## SrPtNiGa<sub>2</sub> (P4/nmm), neutral nickel vacancy (VNi), 30-atom cell, from the pure elements
r²SCAN+rVV10 results
E<sub>f</sub>: 0.50 eV

## Ca4Au5Si3 (Cm), Sn substituting for Si (site 3 of 3), 1 in 9
HSE06 results
near-Fermi-level density of states (DOS, window half-width ≈ 0.4 eV): 0.251 states/eV per atom